First-principles data

crystal; symmetry; case; functional; remark; result
aqueous equilibrium [Ni(C2H4NO2)2(H2O)2] + C2H4NO2⁻ ⇌ [Ni(C2H4NO2)3]⁻ + 2 H2O; -; ligand, in any protonation state: glycinate; ωB97M-V/SMD//B3LYP-D4 with no outer waters; "this method missed its lab check; the method's mean absolute error on like measurements is 9.3 log units"; "log10 of the binding constant at 25 °C 9.5; standard Gibbs energy of reaction at 25 °C -54.5 kJ/mol"
elementary step CH2NH* + * → CHNH* + H* on Ni2Al3(10-11) with Al termination; -; -; harmonic transition-state theory on r2SCAN+rVV10//rev-vdW-DF2; the same calculation in rev-vdW-DF2 missed its lab check on barriers; "log10 of the forward rate constant in s⁻¹ (200 °C) 6.1; log10 of the forward rate constant in s⁻¹ (300 °C) 7.3; log10 of the forward rate constant in s⁻¹ (400 °C) 8.2; log10 of the backward rate constant in s⁻¹ (300 °C, per site at unit coverages) 4.5; log10 of the reaction probability per collision from the gas (300 °C) 0.0"
Si0.5Ge0.5(100)-(2×1), with one Cl on each dimer atom; -; "surface Cl atom (bonded to In of the adsorbate; 1.5 Å above the adsorbate-free surface's top heavy atom) beside reacted InMe3 (split into CH3ClIn (with Cl from the slab, on Si) and C2H6 (with no bond to the surface)), coverage 0.82 per nm²"; HSE06 ΔSCF on r2SCAN+rVV10 geometries; "its lab check passed, but had no case like this; one random arrangement of the alloy; other products may be lower"; core-level Cl 2p3/2 binding energy (from the vacuum level of the adsorbate-free surface, calibrated to one measured line) 203.25 eV
amorphous oxide of Ga and Zn in the atomic ratio 5:1; -; "O atom (bonded to 3 Ga; to 2 Ga and 1 Zn without the defect; 3.33 Å from the defect) at an O vacancy with two H 2.7 and 4.2 Å away (charge +2; as one H on metal and a hydroxyl; the missing O was bonded to 3 Ga; the metals nearest to the vacant site are Ga at 2.0 Å, Ga at 2.1 Å, Ga at 2.4 Å, Ga at 2.8 Å and Ga at 3.4 Å)"; HSE06 on r2SCAN geometries; "such values missed their lab check; a learned potential made the glass"; quadrupole coupling C_Q of ¹⁷O 5.37 MHz
amorphous In-Ga oxide (In:Ga = 1:5); -; "O atom (bonded to 1 In and 2 Ga; 3.69 Å from the defect) at interstitial H (charge -1; as a hydroxyl; nearest metals Ga at 2.5 Å, Ga at 2.5 Å, Ga at 2.6 Å, Ga at 2.6 Å and Ga at 2.9 Å)"; LAK on r2SCAN geometries; "such values missed their lab check; a learned potential made the glass; metals trap two of the electrons, and in HSE06 such forms are almost never as stable as charge +1; includes a lasting rearrangement of the glass"; quadrupole coupling C_Q of ¹⁷O 5.23 MHz
the reaction CoCl2* → CoCl* + Cl* on Al/Co-terminated CoAl(110) precovered with 6.6 Cl per nm²; -; 0.91 nm² cell; rev-vdW-DF2; the saddle has no imaginary mode on a rigid slab; "Co-Cl distance in the transition state (breaking bond) 3.32 Å; net Bader charge on the adsorbate in the transition state -1.30 e; zero-point correction to the forward barrier -0.01 eV"
platinum cobalt oxide (PtCoO2); R-3m; delafossite lattice, stretched along [10-10] under uniaxial stress, all other stresses vanishing; r2SCAN; -; "true tensile stress (at 15% tensile strain) 34.4 GPa; true tensile stress (at 17.5% tensile strain) 36.7 GPa; true tensile stress (at 20% tensile strain) 37.7 GPa; true tensile stress (at 22.5% tensile strain) 37.2 GPa; true tensile stress (at 25% tensile strain) 35.6 GPa"
amorphous In-Ga-Zn oxide (In:Ga:Zn = 1:4:1); -; "Zn atom (with a share of the trapped electrons; neighbours O at 2.00, 2.00, 2.23 and 2.39 Å; nearest metal Ga at 2.33 Å; 2.39 Å from the defect) at interstitial H (charge -1; as a hydroxyl; nearest metals Zn at 2.4 Å, Ga at 2.5 Å, Zn at 2.6 Å, Ga at 2.6 Å and In at 3.1 Å)"; HSE06 on r2SCAN geometries; "such values missed their lab check; a learned potential made the glass; metals trap two of the electrons, and in HSE06 such forms are almost never as stable as charge +1; includes a lasting rearrangement of the glass"; "quadrupole coupling C_Q of ⁶⁷Zn 21.2 MHz; field-gradient asymmetry η 0.67"
one adsorbed Cl atom on the bare (100) surface of MgO; -; -; r2SCAN+rVV10; -; "distance to the nearest O atom (at its lowest site) 2.36 Å; height above the clean surface's outermost atom (at its lowest site) 2.21 Å; Bader charge (at its lowest site) -0.51 e; magnitude of its Hirshfeld spin moment (at its lowest site) 0.45 μB"
wurtzite BeO; P63mc; F on O's site next to Li on Be's site, in its lowest form at each charge; HSE06; not checked against measurements; "relaxation volume (charge 0) 5.2 Å³; slope of the formation energy with tensile biaxial strain in the (001) plane (charge 0) -128 meV/%; slope of the formation energy with tensile strain under uniaxial stress along [100] (charge 0, minimum over orientations) -54 meV/%; slope of the formation energy with tensile strain under uniaxial stress along [100] (charge 0, maximum over orientations) -45 meV/%"
ordered Hf0.5Zr0.5O2; Pc; (Al_Zr + Ti_Hf) complex, polar orthorhombic phase, alternating Hf/Zr (001) layers, charge state 0, S = 1/2, approximately C1 symmetry; PBEsol on HSE06 geometries; a lower, rearranged state exists; "net spin on all the Al atoms -0.01 electrons; net spin on all the Hf atoms -0.01 electrons; net spin on all the O atoms 1.03 electrons; net spin on all the Ti atoms 0.00 electrons; net spin on all the Zr atoms -0.01 electrons"
V_O–N complex near the a-SiO2/a-InGaZnO4 interface, model 2; -; distance from interface 1 into the amorphous InGaZnO4: 1.2 Å; TASK; "one site in one model; the glass itself may hold the carrier; the defect moves or rebonds away from this site; includes a wider rearrangement of the stack; an unsure charge correction; its depth differs with its charge; the same calculation in HSE06 missed its lab check"; transition level above valence band of amorphous InGaZnO4 (+5/+4) 0.73 eV
GeS2 in the amorphous state; -; one Cl2 molecule, bottleneck of one cell, d(center–nearest atom) = 2.29 Å in the unperturbed host, guest–host d_min = 2.82 Å for Cl···S; r2SCAN+rVV10; "a learned potential made the glass; for the intact gas, which may also react with the glass"; "length of the hop over the barrier 2.5 Å; largest net move of an atom of the glass in the hop over the barrier 0.8 Å; barrier of that single hop from its shallower side (at coarser settings) 0.47 eV; barrier of that single hop from its deeper side (at coarser settings) 0.52 eV"
amorphous oxide of Ga and Zn in the atomic ratio 1:5; -; "O atom (bonded to 1 Ga and 3 Zn; 2.51 Å from the defect) at interstitial H (charge -1; as H on metal; nearest metals Zn at 1.6 Å, Zn at 1.8 Å, Zn at 3.0 Å, Zn at 3.0 Å and Zn at 3.2 Å)"; LAK on r2SCAN geometries; "such values missed their lab check; a learned potential made the glass; usually not the lowest form at this charge; the sign means little, as η is near 1"; quadrupole coupling C_Q of ¹⁷O -1.82 MHz
Br-terminated Si(100)-(2×1), one Br per dimer atom; -; etch step (*Si)2(*SiBr)SiBr + Cl(g) → (*Si)2SiBrCl + *SiBr• (Cl• breaking the Si-Si dimer bond), cell area 1.18 nm²; HSE06-D3(BJ)//r2SCAN+rVV10; "not checked against measurements; without the halogen atom's spin-orbit coupling"; "adsorption energy before reaction (negative if bound) -0.40 eV; reaction energy (from the separated reactants to the product) -1.12 eV; reaction energy (from the separated reactants to the product, at the best site found) -1.27 eV"
Al(CH3)3 adsorbed on Al-terminated θ-CuAl2(001) precovered with 1.1 iPr-amd per nm²; -; 1.83 nm² cell, iPr-amd: N,N'-diisopropylacetamidinate; RPBE//rev-vdW-DF2; the same calculation in rev-vdW-DF2 missed its lab check on clean surfaces; adsorption energy (negative if bound) 0.29 eV
amorphous In-Ga-Zn oxide (In:Ga:Zn = 3:1:1); -; "In atom (bonded to 5 O; 3.97 Å from the defect) at an O vacancy with one H 2.2 Å away (charge -1; as H on metal; the missing O was bonded to 2 In and 1 Zn; the metals nearest to the vacant site are In at 1.6 Å, Zn at 1.7 Å, In at 2.4 Å, Ga at 3.3 Å and In at 3.5 Å)"; LAK on r2SCAN geometries; "such values missed their lab check, which had only other elements; a learned potential made the glass; it may ionize in a larger cell; metals trap two of the electrons, and in HSE06 such forms are almost never as stable as charge +1"; quadrupole coupling C_Q of ¹¹⁵In 238 MHz
ligand-exchange pathway from PtCl2(CO)2 + GeH4 to PtHCl(CO)2 + GeH3Cl in the gas phase; -; -; ωB97M-V//ωB97X-D3(BJ); not checked against measurements; transition-state enthalpy at 298 K (relative to the separated reactants, singlet path, step 1 of 2) 97.1 kJ/mol
alpha-alumina; R-3c; Pt_Al center, total magnetization (μB): 1 for q = -2, 0 for q = -3; HISS + one-dimensional multiphonon theory with HSE06 coupling; "one charge is never the lowest (negative U); depends on where the coupling is taken; such values missed their lab check badly, and real capture can be far faster"; direct multiphonon capture cross-section at 300 K (electron capture at charge -2) 9.6e-22 cm²
clean β-Si3N4(0001) slab; -; "surface N atom (bonded to 2 Si, and to C and Mg of the adsorbate; 0.5 Å below the adsorbate-free surface's top heavy atom) beside reacted MgCp2 (split into C5H5Mg (on N and Si) and C5H5 (on Si)), adsorbed at an areal density of 0.67/nm²"; r2SCAN+rVV10; "the surface is metastable, as it has a lower form; other products may be lower"; "shortest bond length N-Si 1.71 Å; longest bond length N-Si 1.73 Å; bond length N-C (to the adsorbate) 1.47 Å; bond length N-Mg (to the adsorbate) 2.36 Å"
cleavage of SiH3CH3* into SiH2CH3* + H* on a CoSi2(111) slab terminated by Si and pre-covered by 3.4 acac per nm²; -; 1.49 nm² cell, acac: acetylacetonate; optB88-vdW//rev-vdW-DF2; "the same calculation in rev-vdW-DF2 missed its lab check on clean surfaces' barriers; the layer has a lower arrangement that the search missed"; energy of the transition state relative to the gas-phase reactant 0.97 eV
4H-SiC; P63mc; Cl on C's site next to P on Si's site, 4H polytype, charge 0, on the C site with 4 Si at 1.88 to 1.90 Å and the Si site with 4 C at 1.89 to 1.90 Å, atom: Cl with 3 Si at 2.18 to 2.61 Å and 1 P at 2.74 Å, part of the defect; PBEsol ΔSCF on r2SCAN geometries; such values missed their lab check, which had only other elements; core-level Cl 2p binding-energy shift (relative to Cl on C's site at charge +3) -2.11 eV
gaseous ScCl3(py)⁺; -; doublet, cation of: trichloro(pyridine)scandium; ωB97X-D3(BJ); -; "highest Hirshfeld spin population on one Cl atom 0.50; Hirshfeld spin population on the pyridine ligand 0.00"
w-aluminum nitride; -; (Ge_Al + Ge_Al) complex, charge -1, spin 1/2, about Cs symmetry, nucleus: Ge with 3 N at 2.02 to 2.04 Å, part of the defect, 2.81 Å from the atom with the most spin; HSE06; this charge is never the stable one; "quadrupole coupling eQVzz/h of ⁷³Ge 46.6 MHz; field-gradient asymmetry η 0.48; net spin on the atom (in its Voronoi cell) 0.094 electrons; net s spin on the atom (in its PAW sphere) 0.026 electrons; net p spin on the atom (in its PAW sphere) 0.013 electrons; net d spin on the atom (in its PAW sphere) 0.008 electrons"
amorphous In-Ga-Zn-O (In:Ga:Zn = 1:2:1); -; "In atom (with a share of the trapped electrons; neighbours O at 2.21, 2.25, 2.30, 2.31 and 2.32 Å; nearest metal Ga at 2.75 Å; 1.69 Å from the defect) at an O vacancy with one H 2.3 Å away (charge -1; as H on metal; the missing O was bonded to 1 In, 2 Ga and 1 Zn; the metals nearest to the vacant site are Ga at 1.6 Å, In at 1.7 Å, Ga at 2.5 Å, Zn at 2.6 Å and In at 3.7 Å)"; r2SCAN; "a learned potential made the glass; metals trap two of the electrons, and in HSE06 such forms are almost never as stable as charge +1"; gain of s electrons in the atom's sphere (relative to the same atom without the defect) 0.08
AuAl2; Fm-3m; Ga on Al's site, rich limits set by the pure elements or spontaneous vacancies, ignoring other compounds; PBEsol on r2SCAN geometries; not checked against measurements; "solution energy (Au-rich, Ga from bulk Ga) -0.35 eV; solution energy (Al-rich, Ga from bulk Ga) 0.33 eV"
bilayer α-In2Se3-type In2S3 with both fourfold sides at the interface, sliding from AcBbA BcCaB to AcBbA CaAbC stacking; -; +4% in-plane biaxial strain, sites labeled bottom to top, uppercase for anions and lowercase for cations; LDA; "not checked against measurements; a change to the β form may be easier than sliding"; "sliding barrier 31.48 meV per unit cell; sliding barrier per area 2.298 meV/Å²"
Q³ α-cristobalite SiO2(101) surface (4.9 SiOH nm⁻²); -; "band of the antisymmetric C-H stretch of CH3 bonded to N (the higher in wavenumber of 2 such; 5 modes per cell) at the reacting site after the step O-SiMe3* + Sn(NMe2)4 → O-Sn(NMe2)3* + SiMe3(NMe2) (earlier: SiMe3(NMe2) binds at O-H and loses NMe2 as HNMe2), simulation cell of 1.6 nm²"; PBEsol; "such values missed their lab check in r2SCAN+rVV10; the product may have lower forms"; harmonic wavenumber (intensity-weighted mean) 3026 cm-1
bixbyite In2O3; Ia-3; Sn on In's site next to interstitial O, charge 0, spin 1/2, on the In site with 6 O at a mean 2.19 Å, about C1 symmetry, nucleus: O with 4 In at 2.08 to 2.25 Å, 2.52 Å from the atom with the most spin; r2SCAN on HSE06 geometries; this charge is never the stable one; "quadrupole coupling eQVzz/h of ¹⁷O 1.15 MHz; net spin on the atom (in its Voronoi cell) 0.030 electrons"
antipolar o-Hf0.5Zr0.5O2 (Pbca) with Sn substituted at 6.25% of the cation sites; -; Hf15Zr15Sn2O64 SQS supercell, one configuration, matched to the polar phase's (111) plane at +2% biaxial strain, own lowest-energy orientation; HSE06 on r2SCAN+rVV10 geometries; not checked against measurements; theoretical band gap (counting any defect levels) 5.23 eV
bare anatase TiO2(101) slab; -; "etch step *OH + *OH → *O + H2O(g) (H2O forming from OH and a neighbouring OH; once the site has reacted with 2 HBr), in-plane cell area of 1.16 nm²"; transition-state theory on HSE06-D3(BJ)//r2SCAN+rVV10; "not checked against measurements; the initial surface may have a lower form; the products lie above the transition state"; "log10 of the rate constant of crossing the barrier in s⁻¹ (25 °C) -2.2; log10 of the rate constant of crossing the barrier in s⁻¹ (250 °C) 4.0; log10 of the rate constant of crossing the barrier in s⁻¹ (600 °C) 7.3"
AlSb; F-43m; Au on Al's site; HSE06; a further charge may be stable; "highest stable charge 0.00 e; lowest stable charge -2 e"